[GGA-PBEsol] ordered Cs0.5Li0.5Br [#129]: volume = 32 Å³/atom
[GGA-PBE] GaAlSb2 [P3m1], (11-20) surface, 8.8 Å film: mean distance to the nearest neighbour = 2.668 Å, distance between the film's outermost nuclei = 7.128 Å, shortest distance between two atoms = 2.649 Å
[GGA-PBE] Bi3SbTe6, Se substituting for Te (site 3 of 6) in a sheet, 1 in 12: ionization potential = 5.3 eV
[DFT-LDA] orthorhombic MgSiN2 [Pna21], (010) surface, 12.9 Å film: ionization potential = 5.9 eV